compound, case, functional, remark, "vertical transition level relative to the a-InGa3Zn2O8 valence band maximum, q = +3 → +2 [eV]", relaxation energy after the vertical transition from charge +3 to +2 [eV], "vertical transition level relative to the a-InGa3Zn2O8 valence band maximum, q = +2 → +3 [eV]", relaxation energy after the vertical transition from charge +2 to +3 [eV], "total mass-weighted displacement, +3/+2 [amu^½ Å]"
substitutional Mo on an Al site near the amorphous Al2O3/amorphous InGa3Zn2O8 interface, "0.0 Å into the amorphous InGa3Zn2O8 from interface 1, at a site bonded to 5 O", DFT-HSE06, one site in one model; includes rebonding, 2.85, 1.57, 0.09, 1.19, 7.1